| formula | system | method | remark | result |
|---|---|---|---|---|
| Pd_Si in Mo3Si(110) (Si-terminated, top-plane site) | - | RPBE on rescaled rev-vdW-DF2 geometries | the same calculation in rev-vdW-DF2 missed its lab check on pure metals | Pd_Si defect formation energy with chemical potentials from solid Pd and solid Si 1.19 eV; segregation energy relative to the equivalent site 3.2 Å below the surface (negative if this site is favored) -0.19 eV |
| substitutional Ag on the W site in amorphous Ru46W28N26 | sample mean, one value per site | r²SCAN | not checked against measurements; a learned potential made the glass; only 2 sites gave a value | ΔE_sub, reference: bulk Ag, bulk W 2.09 eV |
| As_Ti in C49-TiSi2(021) (Si termination, site depth 1.0 Å) | a < c < b axis convention, As leaves the site on relaxation | r2SCAN+rVV10 on rescaled rev-vdW-DF2 geometries | the same calculation in rev-vdW-DF2 missed its lab check on pure metals; the real surface would probably be partly covered by its own adatoms | E_subst for As replacing Ti, with μ(As) = E(AsH3, gas) − (3/2)E(H2, gas) and μ(Ti) = E(solid Ti) per atom 2.06 eV |
| one Mo atom filling a single Si vacancy 2.6 Å beneath the Si/Ti-terminated (0001) facet of Ti5Si3 | - | BEEF-vdW on rescaled rev-vdW-DF2 geometries | the same calculation in rev-vdW-DF2 missed its lab check on pure metals | Mo_Si defect formation energy with chemical potentials from solid Mo and solid Si 2.61 eV; segregation energy relative to the equivalent site 5.1 Å below the surface (negative if this site is favored) -0.32 eV |
| one H atom filling a monovacancy 3.0 Å beneath the Ru(10-10) surface | H at the side of the vacancy, vacancy formation included | RPBE on rescaled rev-vdW-DF2 geometries | the same calculation in rev-vdW-DF2 missed its lab check on pure metals | ΔE_sub for H replacing Ru, gas-phase ½ H2 and solid Ru references 2.45 eV; segregation energy relative to the equivalent site 4.6 Å below the surface (negative if this site is favored) -0.01 eV |
| substitutional Bi on the Mo site in amorphous Mo2C | sample mean, one value per site | r²SCAN | not checked against measurements; a learned potential made the glass | ΔE_sub, reference: bulk Bi, bulk Mo 2.95 eV |
| Hf on Ta's site in amorphous Ir45Ta55 | mean over sites | PBEsol on r2SCAN geometries | not checked against measurements; a learned potential made the glass; only 2 sites gave a value | ΔE_sub, reference: bulk Hf, bulk Ta 0.12 eV |
| Sc in place of one Zr atom 4.6 Å below the Si-terminated ZrSi2(021) surface | axes c < a < b | BEEF-vdW on rescaled rev-vdW-DF2 geometries | the same calculation in rev-vdW-DF2 missed its lab check on pure metals | Sc_Zr defect formation energy with chemical potentials from solid Sc and solid Zr 0.39 eV |